DFT results

## LaPdAl$_{2}$Ge (I4mm, tetragonal)
r2SCAN meta-GGA results
absolute value of eQV_zz/h at the palladium nucleus: 25.6 MHz
highest nuclear quadrupole resonance frequency of palladium: 7.69 MHz
electric field gradient V$_{zz}$ at Al: 2.85 ×10²¹ V/m²
Al quadrupolar asymmetry parameter η$_{Q}$: 0.43
absolute value of eQV_zz/h at the aluminum nucleus: 10.1 MHz
highest nuclear quadrupole resonance frequency of aluminum: 2.93 MHz

## ScRh4ZnAl2 (P4/mmm)
r2SCAN meta-GGA results
11 component of the elastic stiffness tensor in Voigt notation: 324 GPa
12 component of the elastic stiffness tensor in Voigt notation: 120 GPa
13 component of the elastic stiffness tensor in Voigt notation: 129 GPa
33 component of the elastic stiffness tensor in Voigt notation: 323 GPa
44 component of the elastic stiffness tensor in Voigt notation: 96.2 GPa
66 component of the elastic stiffness tensor in Voigt notation: 101 GPa